Simulation summary

r²SCAN, for the best-conducting or the mean polarisation gives potassium hafnium selenide (KHfSe₂) [R3̄m, rhombohedral] (wavelength: 633, thickness: 10) an Epl of the lowest plasmon mode (best-conducting or average polarization) of 1.68 eV and a photon energy for an interband contribution of 1 to the imaginary permittivity (light polarized along the best-conducting direction or polarization-averaged) of 1.99 eV.

r²SCAN, for the best-conducting or the mean polarisation gives lithium magnesium platinum antimonide (LiMgPt₂Sb₂) [P4̄m2, tetragonal] an Epl of the lowest plasmon mode (best-conducting or average polarization) of 15.26 eV.

r²SCAN, for the best-conducting or the mean polarisation gives yttrium scandium selenide (YScSe₂) [P3̄m1, trigonal] an Epl of the lowest plasmon mode (best-conducting or average polarization) of 18.28 eV.

r²SCAN, for the best-conducting or the mean polarisation gives cesium platinum germanide (CsPt₄Ge₄) [I4/m, tetragonal] an Epl of the lowest plasmon mode (best-conducting or average polarization) of 12.90 eV.

r²SCAN+rVV10, for the best-conducting or the mean polarisation predicts that LuMgRh₂ intermetallic [Fm3̄m, cubic] has an Epl of the lowest plasmon mode (best-conducting or average polarization) of 12.06 eV.

PBEsol, for the best-conducting or the mean polarisation gives CaCd₂In intermetallic [P4/mmm, tetragonal] (wavelength: 633, thickness: 10) an Epl of the lowest plasmon mode (best-conducting or average polarization) of 9.75 eV.

r²SCAN, for the best-conducting or the mean polarisation predicts that calcium iridium antimonide (CaIrSb) [Pnma, orthorhombic] has an Epl of the lowest plasmon mode (best-conducting or average polarization) of 16.35 eV.

r²SCAN, for the best-conducting or the mean polarisation gives thorium aluminum carbide (Th₃AlC) [Pm3̄m, cubic] an Epl of the lowest plasmon mode (best-conducting or average polarization) of 8.92 eV.

r²SCAN+rVV10, for the best-conducting or the mean polarisation predicts that Y2NiPo6 [Amm2] has an Epl of the lowest plasmon mode (best-conducting or average polarization) of 14.44 eV.

PBEsol, for the best-conducting or the mean polarisation predicts that B2 CuSc (wavelength: 555, thickness: 10) (remark: above a zero of ε1 at 2.34 eV that is too damped to count) has an Epl of the lowest plasmon mode (best-conducting or average polarization) of 12.64 eV.

PBEsol, for the best-conducting or the mean polarisation predicts that thorium magnesium silicide (Th₂MgSi₂) [P4/mbm, tetragonal] (wavelength: 633, thickness: 10) (remark: above a zero of ε1 at 1.10 eV that is too damped to count) has an Epl of the lowest plasmon mode (best-conducting or average polarization) of 14.26 eV.

r²SCAN, for the best-conducting or the mean polarisation predicts that Y₂Mo₃Pb₄ intermetallic [Immm, orthorhombic] (remark: above a zero of ε1 at 0.61 eV that is too damped to count) has an Epl of the lowest plasmon mode (best-conducting or average polarization) of 13.20 eV.

r²SCAN, for the best-conducting or the mean polarisation gives Cl₂NaO₂Os [Amm2, orthorhombic] an Epl of the lowest plasmon mode (best-conducting or average polarization) of 2.64 eV.

r²SCAN, for the best-conducting or the mean polarisation gives platinum aluminum oxide (PtAlO₂) [P6₃/mmc, hexagonal] an Epl of the lowest plasmon mode (best-conducting or average polarization) of 5.35 eV.

r²SCAN+rVV10, for the best-conducting or the mean polarisation gives potassium nickel selenide (KNi₂Se₂) [I4/mmm, tetragonal] an Epl of the lowest plasmon mode (best-conducting or average polarization) of 2.90 eV.

r²SCAN, for the best-conducting or the mean polarisation predicts that ZrNiAl intermetallic [P6̄2m, hexagonal] (wavelength: 633, thickness: 10) has an Epl of the lowest plasmon mode (best-conducting or average polarization) of 16.93 eV.